Simulation summary

[r²SCAN+rVV10 + harmonic transition-state theory on rescaled rev-vdW-DF2 geometries and vibrations] diffusion of subsurface C toward the Si-terminated ZrSi₂(021) surface, c shortest, b longest, 1.6 C atoms per nm², from the ground-state site at most 2.58 Å deep up to the ground-state surface site (remark: not checked against measurements; a host atom moved far off its site): decimal logarithm of the rate constant k in reciprocal seconds at 200 °C = 1.1, decimal logarithm of the rate constant k in reciprocal seconds at 300 °C = 3.2, decimal logarithm of the rate constant k in reciprocal seconds at 400 °C = 4.6
[BEEF-vdW + harmonic transition-state theory on rescaled rev-vdW-DF2 geometries and vibrations] O diffusion into the stepped Ir(211) surface, 5.5 O/nm² adlayer (4/cell), weakest-bound atom, subsurface ≤ 2.15 Å deep → 2.15–4.3 Å deep, most stable site of each range, rest on the surface (remark: not checked against measurements): decimal logarithm of the rate constant k in reciprocal seconds at 200 °C = -20.4, decimal logarithm of the rate constant k in reciprocal seconds at 300 °C = -14.6, decimal logarithm of the rate constant k in reciprocal seconds at 400 °C = -10.4